Compound  Symmetry  Theory  Result
C24H24Cl6Sb  P-1  r2SCAN+rVV10  Cl 3p PDOS per atom integrated over occupied states 5.4; centroid of the occupied Cl 3p PDOS (EF = 0) -3.02 eV
BaCoF5  P2_12_12_1, #19  r2SCAN+U  mean net atomic charge of Ba from Bader analysis 1.77 e; mean net atomic charge of Co from Bader analysis 1.98 e; mean net atomic charge of F from Bader analysis -0.75 e